{"formula": "amorphous indium gallium zinc oxide with an atomic ratio of In:Ga:Zn = 3:1:1", "case": "O atom (bonded to 2 In and 2 Zn; 2.92 Å from the defect) at interstitial H (charge -1; as H on metal; nearest metals Zn at 1.6 Å, Ga at 1.8 Å, In at 3.1 Å, In at 3.3 Å and In at 3.3 Å)", "xc": "r2SCAN", "remark": "not checked against measurements; a learned potential made the glass; usually not the lowest form at this charge; without the cell's charged background, about 0.2 eV higher per unit of positive charge; with the core hole its sign may differ", "initial-state O 1s binding energy relative to the average for oxygen in the defect-free film [eV]": 0.05, "O 1s BE shift (initial state only, same atom, defective minus pristine) [eV]": 0.20}
{"formula": "clean α-Al2O3(1-102) surface", "case": "ordered monolayer of the carboxylic acid C9H18O2 (R-COOH → RCOO* + H*, R = octyl, H* on a surface anion)", "xc": "r2SCAN+rVV10 on rev-vdW-DF2 geometries", "remark": "not checked against measurements; a small difference, which magnifies errors", "incremental reaction energy per added molecule (2.74 → 4.11 nm⁻², negative if exothermic) [eV]": -4.1}
{"formula": "the reaction cyclo[CH(SiH3)CHCHCHCH]* → (Cp)* + SiH3* on Si-terminated HfSi(210) (axes b < c < a)", "xc": "r2SCAN+rVV10//rev-vdW-DF2", "remark": "not checked against measurements", "energy of reaction with all species adsorbed separately [eV]": -0.64}
{"formula": "SiO2", "sg": "P41212", "case": "α-cristobalite type, shear plane (011), shear direction [100], other stresses relaxed to zero", "xc": "r2SCAN", "minimum eigenvalue of the acoustic tensor at 35% shear strain [GPa]": 14.8, "minimum eigenvalue of the acoustic tensor at 45.5% shear strain [GPa]": 8.0, "minimum eigenvalue of the acoustic tensor at 47.2% shear strain [GPa]": 2.8}
{"formula": "adsorbate-free cubic-phase TaN(100) with structural distortion", "case": "O atom (bonded to H and C, and to Ta of the surface) of intact adsorbed CF3COOH, areal coverage of 0.65 per square nanometer", "xc": "PBEsol ΔSCF on r2SCAN+rVV10 geometries", "remark": "its lab check passed, but had no case like this; the thin slab distorts; the surface is metastable, as it has a lower form; the slab is probably too thin, so it may be 0.4 eV off", "O 1s core-level binding energy relative to EF (calibrated against one experimental peak) [eV]": 533.26}
{"formula": "interstitial C at the coincidence interface of Si-terminated CoSi2(111) with two sheets of graphene", "case": "interfacial area of 1.10 nm² per solute, 3:7 surface-cell matching, rotated 10.9°, strains of 0.1% and 0.1% applied to the graphene", "xc": "RPBE+D4", "remark": "the same calculation in r2SCAN missed its lab check; an idealized interface, with no sites tried inside the graphene; it's nearly two separate defects in one place; on the faces it's nearly two separate defects", "W_sep(with solute) − W_sep(clean) per solute atom (Rice-Wang, solute on the graphene fracture surface) [eV]": 5.46}
{"formula": "bare Si(111), with adatoms and rest atoms (2×2)", "case": "O atom (bonded to H and C) of intact adsorbed acetic acid, areal coverage of 0.65 per square nanometer", "xc": "r2SCAN+rVV10", "remark": "the real surface's full reconstruction is left out; at best metastable, as a reacted form is lower; a bond of the surface opens", "interatomic distance between bonded O and H atoms [Å]": 0.97, "interatomic distance between bonded O and C atoms [Å]": 1.41, "height relative to the topmost heavy atom of the surface before adsorption [Å]": 1.1}
{"formula": "substrate-free Hf0.5Zr0.5O2 film 6 cation layers thick, cut parallel to the (001) plane of the antipolar Pbca crystal", "case": "(hkl) in the 10.0 × 5.2 × 5.1 Å cell setting, Hf/Zr ordered in alternate planes, in-plane εxx = εyy = -1.5%, no adsorbates", "xc": "LDA on r2SCAN+rVV10 geometries", "remark": "not checked against measurements; it may have no barrier to the lower form; only metastable", "surface energy σ (mean of both faces, relative to the equally strained crystal) [J/m2]": 1.96, "ΔE vs. unstrained bulk m-phase (P21/c) [meV per cation]": 546.6, "absolute vacuum-level difference between the two surfaces [eV]": 0.00}
{"formula": "monoclinic ZrO2", "case": "Au_Zr center, charge -2, spin 1/2, about C1 symmetry, nucleus: O with 3 Zr at 2.15 to 2.22 Å and 1 Au at 2.22 Å, 2.22 Å from the atom with the most spin", "xc": "HSE06", "p-orbital spin population in the atom's PAW sphere [electrons]": 0.105}
{"formula": "reaction 21/2 [AlH(CH3)2]2(g) + 3 [CuI]3(g) → Cu9Al4(s) + 8 Al(CH3)3(g) + 9 Al(CH3)2I(g) + 21/2 H2(g)", "xc": "r2SCAN+rVV10//rev-vdW-DF2", "remark": "this method missed its lab check, putting depositions too far uphill", "electronic reaction energy ΔEr [eV]": -5.19, "ΔG_rxn (200 °C, each gas at 1 bar) [eV]": -15.24, "ΔG_rxn (300 °C, each gas at 1 bar) [eV]": -17.17, "ΔG_rxn (400 °C, each gas at 1 bar) [eV]": -19.11}
{"formula": "step RhF6* + B* → RhF5* + BF* on Rh(111) with a preadsorbed B coverage of 23.8 nm⁻²", "case": "supercell area of 1.01 nm²", "xc": "r2SCAN+rVV10//rev-vdW-DF2", "remark": "the same calculation in rev-vdW-DF2 missed its lab check on clean surfaces' barriers; the surface itself rearranges; the layer rearranges into a lower form than its reference; an adsorbed state may be short-lived; the layer has a lower arrangement that the search missed; the barrier may be too high, as the path starts above the reactants' lowest state; only an estimate, as no saddle converged; the slab's lower magnetic state isn't used; further bonds break past the saddle", "activation energy relative to the separately adsorbed reactants [eV]": 2.10}
{"formula": "Ni2Si", "sg": "Pnma", "case": "Zn dissolved, chemical potentials bounded by the elemental phases or spontaneous vacancy formation, competing compounds not considered", "xc": "r2SCAN", "remark": "not checked against measurements", "equilibrium interstitial diffusion activation energy Q in the Ni-rich limit, measured from its lowest-energy site [eV]": 5.42, "equilibrium interstitial diffusion activation energy Q in the Si-rich limit, measured from its lowest-energy site [eV]": 4.24}